Simulation summary

When As1 Cd2 Sb3 Sn2 (C2) is calculated with PBEsol, the V/N is 32.6 Å³/atom. When Re3 S3 Se2 Te1 (P3m1) is calculated with rev-vdW-DF2, the V/N is 19.5 Å³/atom.